First-principles data

With DFT-r2SCAN, we obtain for rhombohedral IrLa2CaO6 [R-3] a lowest zone-center optical phonon frequency (negative if imaginary) of -1100 cm-1.
Calculations on triclinic C22H24S2 [P-1] with r2SCAN+D3(BJ) yield a computed E_g of 2.83 eV.